First-principles data

With vdW-DF-C09, we obtain for Zn3Sn2SiP6 (space group C2, no. 5) a hole mass (harmonic mean over directions) of 0.204 m_e.
Calculations on CaZn5O6 (space group P31m) with LMBJ yield a hole mass (harmonic mean over directions) of 1.534 m_e.
With MVS, we obtain for Pb6SSe4Te (space group P3m1, no. 156) (remark: doubtful) a hole mass (harmonic mean over directions) of 0.121 m_e.
Calculations on As2Sb2S3Se3 (space group R3m, no. 160) with TM yield a hole mass (harmonic mean over directions) of 0.638 m_e.
With PBEsol, we obtain for La2SiO5 (space group I41/amd) a hole mass (harmonic mean over directions) of 2.489 m_e, a shear modulus (Hill average) of 51.50 GPa, a Young's modulus (Hill average) of 135.8 GPa, an elastic constant C11 of 221.9 GPa and an elastic constant C12 of 103.8 GPa.
With PBEsol, we obtain for Fr2NaBiH2F4 (space group I4/mmm) a hole mass (harmonic mean over directions) of 1.187 m_e, a shear modulus (Hill average) of 15.92 GPa, a Young's modulus (Hill average) of 40.21 GPa, an elastic constant C11 of 55.09 GPa and an elastic constant C12 of 19.68 GPa.
With rVV10, we obtain for BiSb3S4Se2 (space group Cm, no. 8) (remark: doubtful: the gap is so narrow that the bands may be inverted) a hole mass (harmonic mean over directions) of 0.457 m_e.
With PBEsol+D3(BJ), we obtain for Cs2Hg2Br2I3Cl (space group Pm, no. 6) (remark: doubtful) a hole mass (harmonic mean over directions) of 2.021 m_e.
With PBEsol, we obtain for BiAlF6 (bismuth aluminum fluoride) (space group R-3, no. 148) (remark: doubtful) a hole mass (harmonic mean over directions) of 6.013 m_e.
Calculations on B6P (space group R-3m) with LDA yield a hole mass (harmonic mean over directions) of 0.752 m_e.
With MGGAC, we obtain for Ga2Al2BAs5 (space group R3m) a hole mass (harmonic mean over directions) of 0.238 m_e.
Calculations on LaLuCu2O4 (space group P-3m1) with AM05 (remark: doubtful) yield a hole mass (harmonic mean over directions) of 2.316 m_e.
With PBEsol, we obtain for Ag2Se3Mo3O16 (space group C2, no. 5) (remark: doubtful) a hole mass (harmonic mean over directions) of 5.938 m_e.
Calculations on SrCaO4 (strontium calcium oxide) (space group C2, no. 5) with WC yield a hole mass (harmonic mean over directions) of 1.484 m_e.
Calculations on La2SSeH2 (space group P-3m1, no. 164) with r2SCAN yield a hole mass (harmonic mean over directions) of 0.952 m_e.
Calculations on Be4CdZn3Se8 (beryllium cadmium zinc selenide) (space group P3m1, no. 156) with PBEsol+D3(BJ) yield a hole mass (harmonic mean over directions) of 0.510 m_e.